CCSD(T)//ωB97X-D3(BJ) gives the reaction Rh(CO)₃(g) + e⁻ → Rh(CO)₂(g) + CO⁺(g) + 2e⁻ (remark: not checked against measurements) a thermochemical threshold energy at 0 K of 15.36 eV.